Computed values

GGA-PBE run on MgZnSe2 (P3m1), +1.6% biaxial strain in the (0001) plane finished: static dielectric constant = 9.4
GGA-PBE run on OsSb2 (Pnnm) (remark: doubtful) finished: static dielectric constant = 35.7